First-principles data

1. NiIrMnMo in Pmmm: DFT (r2SCAN) (remark: doubtful) ρ 12.63 g/cc, nearest-neighbor distance averaged over all atoms 2.642 Å, length of lattice vector a 3.726 Å, b lattice parameter 3.747 Å, lattice constant c 3.784 Å, mean bond length between the Mo site and its 12 nearest neighbours 2.654 Å